Computed values

We ran HSE06 on r²SCAN geometries on Ga on As's site at the As core of the perfect 60° dislocation in GaAs (space group F-43m) (Burgers vector 1/2⟨110⟩, line along ⟨110⟩, glide plane (111), core structure: glide set, with a 5/7 ring and a single period, one defect per 16.0 Å of line) (remark: the same calculation in r2SCAN missed its lab check in Si) and found that its segregation energy to the dislocation with E$_F$ at VBM + 0.17 eV, sign chosen so that positive means attraction is 3.32 eV and its segregation energy to the dislocation with E$_F$ at VBM + 1.08 eV, sign chosen so that positive means attraction is 1.38 eV.

When C on Si's site at the Si core of the basal 30° Shockley partial in SiC (space group P63mc) (4H polytype, Burgers vector 1/3⟨1-100⟩, line along ⟨11-20⟩, glide plane (0001), core structure: glide set, with its core atoms paired along the line, one defect per 12.3 Å of line) is calculated with HSE06 on r²SCAN geometries (remark: the same calculation in r2SCAN missed its lab check in Si), the segregation energy to the dislocation with E$_F$ at VBM + 0.72 eV, sign chosen so that positive means attraction is 2.03 eV and the segregation energy to the dislocation with E$_F$ at VBM + 2.96 eV, sign chosen so that positive means attraction is 1.60 eV.

When C replacing Al at a screw-type threading dislocation with a c-type Burgers vector in aluminum nitride (AlN) (space group P6$_3$mc) (b = [0001], line direction [0001], lowest-energy core found, one defect every 10.0 Å along the line) is calculated with HSE06 on r²SCAN geometries (remark: the same calculation in r2SCAN missed its lab check in Si), the dislocation binding energy of the defect with charge +1, positive if attractive is 5.70 eV and the dislocation binding energy of the defect with charge -1, positive if attractive is 7.00 eV.

We ran HSE06 on r²SCAN geometries on substitutional Ti on the C site at the 90° Shockley partial dislocation in carbon (C) (space group Fd$\bar{3}$m) (Burgers vector 1/6⟨112⟩, line along ⟨110⟩, glide plane (111), core structure: glide set, with the double-period reconstruction, one defect per 10.1 Å of line) (remark: the same calculation in r2SCAN missed its lab check in Si) and found that its segregation energy to the dislocation with E$_F$ at VBM + 0.01 eV, sign chosen so that positive means attraction is 4.07 eV and its segregation energy to the dislocation with E$_F$ at VBM + 4.81 eV, sign chosen so that positive means attraction is 6.38 eV.

When interstitial Ni at the In core of the 90° Shockley partial in InP (space group F-43m) (Burgers vector 1/6⟨112⟩, line along ⟨110⟩, glide plane (111), core structure: glide set, with the double-period reconstruction, one defect per 16.7 Å of line) is calculated with HSE06 on r²SCAN geometries (remark: the same calculation in r2SCAN missed its lab check in Si; the clean core has a lower form, which was corrected for), the dislocation binding energy of the defect with charge 0, positive if attractive is 0.56 eV.

When Bi_Ge at a Lomer edge dislocation in germanium (Ge) (space group Fd$\bar{3}$m) (Burgers vector 1/2⟨110⟩, line along ⟨110⟩, glide plane (001), core structure: 5/7 ring, one defect per 16.1 Å of line) is calculated with dielectric-dependent r²SCAN hybrid on r²SCAN geometries (remark: the same calculation in r2SCAN missed its lab check in Si; an electronic state is unsure; the crystal between the cell's cores is strongly sheared), the dislocation binding energy of the defect with charge +1, positive if attractive is 0.77 eV.

We ran r2SCAN on Be interstitial at the interstitial-type Frank partial dislocation in silicon (Si) (space group Fd$\bar{3}$m) (Burgers vector 1/3⟨111⟩, line along ⟨110⟩, fault plane (111), core structure: 5/7 ring, with every atom fourfold, one defect per 15.4 Å of line) (remark: this method missed its lab check) and found that its dislocation binding energy with the Fermi level at the middle of the band gap, positive if attractive, defect charge +1 in the bulk and 0 at the dislocation core is 1.20 eV, its dislocation binding energy of the defect with charge +2, positive if attractive is 0.88 eV, its dislocation binding energy of the defect with charge +1, positive if attractive is 0.85 eV and its dislocation binding energy of the defect with charge 0, positive if attractive is 1.37 eV.

We ran RPBE on PBEsol geometries on chromium replacing niobium at the pure edge (1/2)⟨111⟩ dislocation in niobium (Nb) (space group Im$\bar{3}$m) (b = 1/2⟨111⟩, ξ ∥ ⟨112⟩, (110) glide plane, defect repeated periodically every 8.0 Å along the line) (remark: the same calculation in r2SCAN missed its lab check in other metals) and found that its dislocation binding energy E$_b$ (E$_b$ > 0 means attraction) is 0.52 eV.